Simulation summary

| formula | system | method | remark | result |
|---|---|---|---|---|
| the aqueous cleavage of the Si-O bond of Si(OH)F2-OSiH3 (a cluster model of SiO2) by HO2⁻ (keeping its O-O bond) | 3 further explicit waters, etchant at 1 mol/L, associative path | ωB97M-V/SMD//B3LYP-D4 | this method missed its lab check | Gibbs energy barrier at 25 °C (largest rise from the reactants or any minimum reached first, even off the path) 84.8 kJ/mol; log10 of the Eyring rate per bond in s⁻¹ (25 °C, 1 mol/L of etchant) -2.1; log10 of the second-order Eyring rate constant per bond in L mol⁻¹ s⁻¹ (25 °C, dilute limit) 7.2 |
| aqueous-phase scission of the silicon–oxygen bond in Si(OH)F2-OSiH3 (a molecular model for SiO2) by the F⁻ ion | 2 further explicit waters, etchant at 1 mol/L, an alternative to the lowest path found, associative path | ωB97M-V/C-PCM//B3LYP-D4 | this method missed its lab check | Gibbs energy barrier at 25 °C (largest rise from the reactants or any minimum reached first) 76.3 kJ/mol |
| Si–Si bond scission by H2F3⁻ in water for the silicon model cluster SiH(SiH3)2–SiH3 | 3 further explicit waters, etchant at 1 mol/L, associative path | ωB97M-V/SMD//B3LYP-D4 | this method missed its lab check | Gibbs energy barrier at 25 °C (largest rise from the reactants or any minimum reached first) 111.2 kJ/mol; log10 of the Eyring rate per bond in s⁻¹ (25 °C, 1 mol/L of etchant) -6.7; log10 of the second-order Eyring rate constant per bond in L mol⁻¹ s⁻¹ (25 °C, dilute limit) -6.7 |
| aqueous cleavage of the Si-Sb bond of SiH2(OH)-SbH2 (a cluster model of antimony-doped silicon) by F⁻ | 3 further explicit waters, etchant at 1 mol/L, associative path | ωB97M-V/SMD//B3LYP-D4 | this method missed its lab check | Gibbs energy barrier at 25 °C (largest rise from the reactants or any minimum reached first) 41.6 kJ/mol; log10 of the Eyring rate per bond in s⁻¹ (25 °C, 1 mol/L of etchant) 5.5; log10 of the second-order Eyring rate constant per bond in L mol⁻¹ s⁻¹ (25 °C, dilute limit) 5.5 |
| oxidation of the Si-Si linkage in Si(SiH3)2(OH)-SiH3 (a molecular model of silicon) in aqueous media with Br2 as the oxidant | 3 further explicit waters, etchant at 1 mol/L, one-step oxidation | ωB97M-V/SMD//B3LYP-D4 | this method missed its lab check | Gibbs energy barrier at 25 °C (largest rise from the reactants or any minimum reached first) 79.9 kJ/mol; log10 of the Eyring rate per bond in s⁻¹ (25 °C, 1 mol/L of etchant) -1.2; log10 of the second-order Eyring rate constant per bond in L mol⁻¹ s⁻¹ (25 °C, dilute limit) -1.2 |
| phosphorus–oxygen bond rupture in a cluster model of P2O5–SiO2 glass, PO(OH)2-OSi(OH)3, on reaction with the HF2⁻ anion in aqueous media | 3 further explicit waters, etchant at 1 mol/L, associative path | LC-ωPBE-D3(BJ)/SMD//B3LYP-D4 | this method missed its lab check | Gibbs energy barrier at 25 °C (largest rise from the reactants or any minimum reached first) 110.0 kJ/mol; log10 of the Eyring rate per bond in s⁻¹ (25 °C, 1 mol/L of etchant) -6.5 |
| Sn(OH)3-NHSn(OH)3 + H2O2 reaction (aq, Sn–N cleavage, O–O retained, cluster model of oxidized Sn nitride surface) | 3 further explicit waters, etchant at 1 mol/L, a path on which the metal first binds the new group | ωB97M-V/SMD//B3LYP-D4 | this method missed its lab check; a lower path may exist; the metal has fewer neighbors than in many solids, so may react far more easily than its film; the metal may hold too few waters; ωB97M-V's barriers on metals are below measured ones; forms with a further bridge, which can be much lower, were left out | Gibbs energy barrier at 25 °C (largest rise from the reactants or any minimum reached first) 101.7 kJ/mol; log10 of the Eyring rate per bond in s⁻¹ (25 °C, 1 mol/L of etchant) -5.0 |
| acid hydrolysis of the Ge–Si bond in the SiGe cluster model Ge(SiH3)(OH)2-SiH3 by aqueous H3O⁺ | 3 further explicit waters, etchant at 1 mol/L, an alternative to the lowest path found, dissociative path | ωB97M-V/SMD//B3LYP-D4 | this method missed its lab check; rough, as a constrained structure stands in for a saddle; probably too high, as the hydronium must stay beside the bond; ωB97M-V's barriers for Ge and SiGe are far above those from measured etch rates | Gibbs energy barrier at 25 °C (largest rise from the reactants or any minimum reached first) 206.2 kJ/mol |
| acid hydrolysis of the Al–O bond in the Al2O3 cluster model Al(OH)F(H2O)-OAl(OH)2(H2O) by aqueous H3O⁺ | 3 further explicit waters, etchant at 1 mol/L, hydrolysis | LC-ωPBE-D3(BJ)/SMD//B3LYP-D4 | this method missed its lab check; the metal has fewer neighbors than in many solids, so may react far more easily than its film; the metal may hold too few waters; ωB97M-V's barriers on metals are below measured ones; forms with a further bridge, which can be much lower, were left out | Gibbs energy barrier at 25 °C (largest rise from the reactants or any minimum reached first) 61.0 kJ/mol; log10 of the Eyring rate per bond in s⁻¹ (25 °C, 1 mol/L of etchant) 2.1 |
| reaction in which H2O2 in water oxidizes the gallium–arsenic bond of the GaAs model cluster GaCl2(H2O)-AsH2 | 3 further explicit waters, etchant at 1 mol/L, multistep oxidation | LC-ωPBE-D3(BJ)/SMD//B3LYP-D4 | this method missed its lab check; B3LYP-D4 and ωB97M-V disagree, so the saddle may be misplaced; the metal has fewer neighbors than in many solids, so may react far more easily than its film; the metal may hold too few waters; ωB97M-V's barriers on metals are below measured ones | Gibbs energy barrier at 25 °C (largest rise from the reactants or any minimum reached first) 120.0 kJ/mol; log10 of the Eyring rate per bond in s⁻¹ (25 °C, 1 mol/L of etchant) -8.2 |
| Ge–O bond-breaking step in the wet etching of GeO2 (modeled by the Ge(OH)3-OGe(OH)3 cluster) by CH3COOH(aq) | 3 further explicit waters, etchant at 1 mol/L, associative path | ωB97M-V/C-PCM//B3LYP-D4 | this method missed its lab check | Gibbs energy barrier at 25 °C (largest rise from the reactants or any minimum reached first) 59.1 kJ/mol; log10 of the Eyring rate per bond in s⁻¹ (25 °C, 1 mol/L of etchant) 2.4 |
| SiH2(OH)-Si(SiH3)(GeH3)2 + HF reaction in water (Si-Si cleavage, SiGe cluster model) | 3 further explicit waters, etchant at 1 mol/L, an alternative to the lowest path found, associative path | LC-ωPBE-D3(BJ)/SMD//B3LYP-D4 | this method missed its lab check | Gibbs energy barrier at 25 °C (largest rise from the reactants or any minimum reached first) 84.8 kJ/mol |
| HF-assisted hydrolysis of the Si–O bond in the SiO2 cluster model SiF3-OSi(OH)3 in aqueous solution | 3 further explicit waters, etchant at 1 mol/L, associative path | ωB97M-V/C-PCM//B3LYP-D4 | this method missed its lab check | Gibbs energy barrier at 25 °C (largest rise from the reactants or any minimum reached first, even off the path) 56.5 kJ/mol; log10 of the Eyring rate per bond in s⁻¹ (25 °C, 1 mol/L of etchant) 2.9 |
| the aqueous cleavage of the Si-C bond of Si(OH)3-C≡CH (a cluster model of a low-k film, as made or after a plasma) by water | 3 further explicit waters, in pure water, associative path | PBE0-D3(BJ)/SMD//B3LYP-D4 | this method missed its lab check | Gibbs energy barrier at 25 °C (largest rise from the reactants or any minimum reached first) 102.4 kJ/mol; log10 of the Eyring rate per bond in s⁻¹ (25 °C, in pure water) -5.2 |
| aqueous cleavage of the Si-O bond of Si(OH)-O at a corner of the prism Si6O9, on the edge between its two triangles, whose other corners bear H (a cluster model of SiO2) by HF2⁻ | 3 further explicit waters, etchant at 1 mol/L, associative path | PBE0-D3(BJ)/SMD//B3LYP-D4 | this method missed its lab check | Gibbs energy barrier at 25 °C (largest rise from the reactants or any minimum reached first) 65.0 kJ/mol; log10 of the Eyring rate per bond in s⁻¹ (25 °C, 1 mol/L of etchant) 1.4 |
| the aqueous cleavage of the Ge-O bond of Ge(OH)3-OGe(OH)3 (a cluster model of GeO2) by OH⁻ | 3 further explicit waters, etchant at 1 mol/L, associative path | LC-ωPBE-D3(BJ)/SMD//B3LYP-D4 | this method missed its lab check | Gibbs energy barrier at 25 °C (largest rise from the reactants or any minimum reached first) 42.0 kJ/mol; log10 of the Eyring rate per bond in s⁻¹ (25 °C, 1 mol/L of etchant) 5.4 |
| neutral aqueous hydrolysis of the Si–O linkage in a SiF3-OSi(NH2)3 cluster representing silicon oxynitride | 3 further explicit waters, in pure water, an alternative to the lowest path found, associative path | PBE0-D3(BJ)/SMD//B3LYP-D4 | this method missed its lab check | Gibbs energy barrier at 25 °C (largest rise from the reactants or any minimum reached first) 60.7 kJ/mol |
| cleavage of the Si–O bond by aqueous H2F3⁻ in the Si(OH)F2-OSiH3 cluster model of SiO2 | 3 further explicit waters, etchant at 1 mol/L, an alternative to the lowest path found, associative path | ωB97M-V/SMD//B3LYP-D4 | this method missed its lab check | Gibbs energy barrier at 25 °C (largest rise from the reactants or any minimum reached first) 28.3 kJ/mol |
| the aqueous cleavage of the Si-O bond of Si(OSiH3)(OH)2-OSiH3 (a cluster model of SiO2) by HF with H3O⁺ | 3 further explicit waters, etchant at 1 mol/L, its parts already together, an alternative to the lowest path found, associative path | ωB97M-V/SMD//B3LYP-D4 | this method missed its lab check | Gibbs energy barrier at 25 °C (largest rise from the reactants or any minimum reached first) 67.9 kJ/mol |
| water attack in the aqueous phase that breaks the Si–Si bond of Si(OH)F-Si on a (100)-type edge of a ten-atom silicon cage passivated with hydrogen | 3 further explicit waters, in pure water, direct path with no adduct | ωB97M-V/C-PCM//B3LYP-D4 | this method missed its lab check | Gibbs energy barrier at 25 °C (largest rise from the reactants or any minimum reached first) 86.9 kJ/mol; log10 of the Eyring rate per bond in s⁻¹ (25 °C, in pure water) -2.4 |
| wet-chemical Si-Ge bond oxidation in SiGe (SiH2(GeH3)-GeH3 cluster) by aqueous H2O2 containing HF | 3 further explicit waters, etchant at 1 mol/L, its parts already together, one-step oxidation | ωB97M-V/C-PCM//B3LYP-D4 | this method missed its lab check; ωB97M-V's barriers for Ge and SiGe are far above those from measured etch rates | Gibbs energy barrier at 25 °C (largest rise from the reactants or any minimum reached first) 140.2 kJ/mol; log10 of the Eyring rate per bond in s⁻¹ (25 °C, 1 mol/L of preassociated etchant) -11.8 |
| aqueous cleavage of the Si-O bond of Si(CH2NH2)(OH)2-OSiH3 (a cluster model of a low-k film or a silane's monolayer) by HF2⁻ | 3 further explicit waters, etchant at 1 mol/L, associative path | r2SCAN-D4/SMD//B3LYP-D4 | this method missed its lab check | Gibbs energy barrier at 25 °C (largest rise from the reactants or any minimum reached first) 45.5 kJ/mol; log10 of the Eyring rate per bond in s⁻¹ (25 °C, 1 mol/L of etchant) 4.8 |
| the aqueous cleavage of the Si-F bond of Si(SiH3)3-F (a cluster model of silicon after a halogen's etch) by NH3 | 3 further explicit waters, etchant at 1 mol/L, associative path | r2SCAN-D4/SMD//B3LYP-D4 | this method missed its lab check | Gibbs energy barrier at 25 °C (largest rise from the reactants or any minimum reached first) 76.8 kJ/mol; log10 of the Eyring rate per bond in s⁻¹ (25 °C, 1 mol/L of etchant) -0.7 |
| neutral Ga–As bond hydrolysis in Ga(OH)2(H2O)–AsH2 (GaAs cluster model) in water | 1 further explicit water, in pure water, hydrolysis | LC-ωPBE-D3(BJ)/SMD//B3LYP-D4 | this method missed its lab check; the metal has fewer neighbors than in many solids, so may react far more easily than its film; the metal may hold too few waters; ωB97M-V's barriers on metals are below measured ones | Gibbs energy barrier at 25 °C (largest rise from the reactants or any minimum reached first) 68.0 kJ/mol; log10 of the Eyring rate per bond in s⁻¹ (25 °C, in pure water) 0.9 |
| cleavage of the Ge–Si bond by aqueous OH⁻ in the GeH(GeH3)(SiH3)-SiH3 cluster model of SiGe | 3 further explicit waters, etchant at 1 mol/L, direct path with no adduct | r2SCAN-D4/SMD//B3LYP-D4 | this method missed its lab check; ωB97M-V's barriers for Ge and SiGe are far above those from measured etch rates | Gibbs energy barrier at 25 °C (largest rise from the reactants or any minimum reached first) 133.7 kJ/mol; log10 of the Eyring rate per bond in s⁻¹ (25 °C, 1 mol/L of etchant) -10.6 |
| the aqueous cleavage of the Si-O bond of SiH(SiH3)2-OH (a cluster model of silicon) by HF | 3 further explicit waters, etchant at 1 mol/L, associative path | r2SCAN-D4/SMD//B3LYP-D4 | this method missed its lab check | Gibbs energy barrier at 25 °C (largest rise from the reactants or any minimum reached first) 52.7 kJ/mol; log10 of the Eyring rate per bond in s⁻¹ (25 °C, 1 mol/L of etchant) 3.6 |
| Ge–Ge bond oxidation in Ge(GeH3)(OH)2-GeH3 (a germanium cluster model) by HOCl in aqueous solution | 3 further explicit waters, etchant at 1 mol/L, multistep oxidation | ωB97M-V/C-PCM//B3LYP-D4 | this method missed its lab check; B3LYP-D4 and ωB97M-V disagree, so the saddle may be misplaced; ωB97M-V's barriers for Ge and SiGe are far above those from measured etch rates | Gibbs energy barrier at 25 °C (largest rise from the reactants or any minimum reached first) 106.2 kJ/mol; log10 of the Eyring rate per bond in s⁻¹ (25 °C, 1 mol/L of etchant) -5.8 |
| aqueous-phase reaction of HF plus HCl with the low-k SiCOH model cluster Si(CH3)(OH)2–OSiH3 that breaks the Si–O bond | 3 further explicit waters, etchant at 1 mol/L, its parts already together, an alternative to the lowest path found, associative path | ωB97M-V/SMD//B3LYP-D4 | this method missed its lab check | Gibbs energy barrier at 25 °C (largest rise from the reactants or any minimum reached first) 57.8 kJ/mol |
| reaction of Si(NH2)3-NHSiH3 (SiN cluster model) with liquid water to break the Si-N bond | 3 further explicit waters, in pure water, associative path | PBE0-D3(BJ)/SMD//B3LYP-D4 | this method missed its lab check; ωB97M-V's Si-N barriers are far below those from measured etch rates | Gibbs energy barrier at 25 °C (largest rise from the reactants or any minimum reached first) 71.1 kJ/mol; log10 of the Eyring rate per bond in s⁻¹ (25 °C, in pure water) 0.3 |
| the aqueous cleavage of the Si-N bond of Si(NH2)3-NHSiH3 (a cluster model of silicon nitride) by water (helped by HF) | 3 further explicit waters, etchant at 1 mol/L, associative path | r2SCAN-D4/SMD//B3LYP-D4 | this method missed its lab check; ωB97M-V's Si-N barriers are far below those from measured etch rates | Gibbs energy barrier at 25 °C (largest rise from the reactants or any minimum reached first) 32.0 kJ/mol; log10 of the Eyring rate per bond in s⁻¹ (25 °C, 1 mol/L of etchant) 7.2 |
| the aqueous cleavage of the Si-C bond of Si(OH)3-CH2OH (a cluster model of a low-k film, as made or after a plasma) by acid hydrolysis with H3O⁺ | 3 further explicit waters, etchant at 1 mol/L, dissociative path | PBE0-D3(BJ)/SMD//B3LYP-D4 | this method missed its lab check; probably too high, as the hydronium must stay beside the bond | Gibbs energy barrier at 25 °C (largest rise from the reactants or any minimum reached first) 177.0 kJ/mol; log10 of the Eyring rate per bond in s⁻¹ (25 °C, 1 mol/L of etchant) -18.2 |
| aqueous oxidation of the Si-Si bond of SiH3-SiH3 (a cluster model of silicon) by H2O2 with NH3 | 3 further explicit waters, etchant at 1 mol/L, its parts already together, multistep oxidation | ωB97M-V/C-PCM//B3LYP-D4 | this method missed its lab check | Gibbs energy barrier at 25 °C (largest rise from the reactants or any minimum reached first) 87.3 kJ/mol; log10 of the Eyring rate per bond in s⁻¹ (25 °C, 1 mol/L of preassociated etchant) -2.5 |